DFT results

According to DFT-PBEsol, BeHg<sub>3</sub>S<sub>4</sub> (P-43m) (at 0.5 GPa) has a volume of 22.0 Å³ per atom.
According to DFT-PBEsol, Cu<sub>2</sub>Bi<sub>2</sub>HfO<sub>4</sub>SeS (Cmcm) has a volume of 14.6 Å³ per atom.
According to DFT-r2SCAN, Rb<sub>3</sub>NbO<sub>4</sub> (I-42m) has a volume of 24.4 Å³ per atom.
According to DFT-PBEsol, ZrTiFe<sub>2</sub>Ir<sub>2</sub>Ga<sub>2</sub> (P-4m2) has a volume of 13.8 Å³ per atom.